Calculated properties

[PBEsol on r2SCAN geometries] amorphous MoN with one Mo atom replaced by Zr, averaged over the different sites (remark: not checked against measurements; a learned potential made the glass; the glass settled further at some sites; sites were chosen for an easy hop of the host's atom): barrier to hop into a neighbouring Mo vacancy = 0.75 eV